Computed values

Compound	Space group	System	Theory	Remark	Result
RhIn<sub>2</sub>	-	slab cut parallel to the (10-10) plane, ≈13 Å thick, In → Mg substitution at the outermost In sites	v2-sregTM	-	DOS near E<sub>F</sub> (about ±0.2 eV) 0.464 states/eV per atom
wolframite-type ZnMoO<sub>4</sub>	-	Ag-for-Zn substitution (AgZn), 1 out of 4	r2SCAN	-	ΔE<sub>sub</sub> 3.70 eV
cubic Cu<sub>2</sub>In	Fd-3m, no. 227	Mg-for-In substitution (MgIn), 1 out of 8	r2SCAN	doubtful	DOS near E<sub>F</sub> (about ±0.4 eV) 0.321 states/eV per atom
NaNiO2	Pmmn	(100) surface, 11.2 Å film	PBEsol	doubtful	WF 4.21 eV
orthorhombic V<sub>2</sub>Se<sub>5</sub>	Pmmn, no. 59	-	HSE06+D3	doubtful: two programs disagree under rev-vdW-DF2	lattice constant c 6.356 angstrom
cubic Ti<sub>6</sub>ZnBi	Pm-3, no. 200	Pb-for-Bi substitution (PbBi), 1 out of 4	r2SCAN+rVV10	-	ΔE<sub>sub</sub> 0.11 eV
rhombohedral In<sub>2</sub>GaN<sub>3</sub>	R3, no. 146	neutral Ga vacancy defect (VGa) (site 1 of 2), 24-site supercell	vdW-DF-cx	-	calculated energy gap between occupied and unoccupied states 0.048 eV
rhombohedral CdZn<sub>2</sub>S<sub>2</sub>Se	R3m, no. 160	(11-20) facet, 5.9 Å thick	HSE06	-	calculated lowest direct band-gap energy E<sub>dir</sub> 3.118 eV
Ba2Pt3PdGa4	C222	neutral Pd-on-Ga antisite (site 1 of 3), 30-atom cell	MVS	-	DOS near E<sub>F</sub> (about ±0.4 eV) 0.487 states/eV per atom
orthorhombic Ti<sub>5</sub>Te	Cmmm, no. 65	(1 0 0) facet, 8.1 Å thick	PBEsol+DMFT	-	maximum PM-phase persistent d-shell moment 0.451 Bohr magnetons; largest equal-time local magnetic moment of any d shell 1.768 Bohr magnetons; QP mass enhancement 1.329
TaVRuAl	F-43m	(110) surface, 6.6 Å film	PBEsol	-	DOS near E<sub>F</sub> (about ±0.2 eV) 0.864 states/eV per atom; electron spin polarization in an energy window around E<sub>F</sub> 43.81 %; maximum spin magnetic moment on a single atom 1.628 Bohr magnetons
tetragonal WPt<sub>3</sub>Cu<sub>2</sub>	P4/mmm, no. 123	(1 1 0) facet, 3.9 Å thick	EAM (force field)	-	specific surface energy 2.39 J m⁻²
monoclinic ordered PbZr<sub>0.5</sub>Ti<sub>0.5</sub>O<sub>3</sub>	Cm, no. 8	neutral Pb vacancy defect (VPb) (5-fold site), 40 atoms per supercell, pure elements as reference	HSE06	-	E<sub>form</sub> 4.22 eV
Hg3ZnS4	Cm	(010) surface, 6.1 Å film	HSE06	-	specific surface energy 0.28 J m⁻²
Ag6Al	R-3	neutral Ag vacancy, 28-atom cell	HSE06	-	DOS near E<sub>F</sub> (about ±0.4 eV) 0.248 states/eV per atom
tetragonal AuAl	P4/nmm, no. 129	(0 0 1) facet, 10.5 Å thick	HSE06	doubtful: it includes the strain energy of another functional's geometry	specific surface energy 0.91 J m⁻²
monoclinic Y<sub>8</sub>IrZn<sub>2</sub>	C2/m, no. 12	-	r2SCAN	-	cell length a 17.67 angstrom; length of lattice vector b 5.112 angstrom; lattice constant c 6.720 angstrom; ρ<sub>calc</sub> 5.857 g cm⁻³; nearest-neighbor distance averaged over all atoms 2.879 angstrom; angle between the a and c axes of the conventional cell 105.0 °
WTi2Si2C5	R3m	-	HSE12s	-	DOS near E<sub>F</sub> (about ±0.4 eV) 0.224 states/eV per atom
cubic Cu<sub>3</sub>SbSe<sub>4</sub>	P-43m, no. 215	neutral Sb on the Se site (SbSe), 32-site supercell	HSEsol	-	DOS near E<sub>F</sub> (about ±0.4 eV) 0.248 states/eV per atom
tetragonal ordered Mg<sub>0.5</sub>Zn<sub>0.5</sub>Sc	P4/mmm, no. 123	(1 1 0) facet, 4.7 Å thick	HISS	-	calculated energy band gap 0.00 eV
tetragonal MnFe<sub>2</sub>Al	I4/mmm, no. 139	Ru-for-Fe substitution (RuFe), 1 out of 16	PBEsol	-	cell length a 3.976 angstrom; lattice constant c 5.613 angstrom; average distance from the dopant site to its 8 nearest neighbors 2.475 angstrom; volume change per atom 1.250 %
rhombohedral SiSbSe<sub>3</sub>	R-3, no. 148	free-standing 2D crystal, number of layers: 2	r2SCAN+D3(BJ)-ATM+SOC	-	ionization energy 5.38 eV
CsRbTeSe	P3m1	As substituting for Te, 1 in 9	r2SCAN	-	cell length a 5.749 angstrom; lattice constant c 6.472 angstrom; average nearest-neighbor distance at the doped site 2.391 angstrom; volume change per atom -0.574 %
orthorhombic ordered Cd<sub>0.5</sub>Hg<sub>0.5</sub>S	Cmmm, no. 65	-	r2SCAN	doubtful	cell volume per atom 27.1 Å^3/atom